Crystal  Symmetry  System  Method  Remark  Result
Zn3WN4  Pmn21  -  PBEsol  -  mean atomic volume 12.1 Å³/atom
HfZrGe2O8  I-4, tetragonal  Bi_Ge (site 1 of 2), sublattice concentration 1/4  PBE  -  unit-cell parameter a 5.024 Å; unit-cell parameter c 10.71 Å; average distance from the dopant site to its 4 nearest neighbors 2.124 Å; relative change in volume per atom 5.742 %
ordered Mg0.5Hg0.5S  P4/mmm, tetragonal  (110) surface, 13.6 Å thick  LDA  doubtful: it includes the strain energy of another functional's geometry  surface formation energy 0.57 J/m^2
CoGe  Pm-3m  (110) surface, 10.2 Å film  PBEsol  -  work function φ 4.72 eV